First-principles data

| formula | symmetry | case | theory | calculated min. direct gap [eV] |
|---|---|---|---|---|
| KYSeTe | #160 | - | HSE06 | 3.099 |
| antifluorite lithia | - | +2.4% biaxial strain parallel to (110) | HSE06 | 6.785 |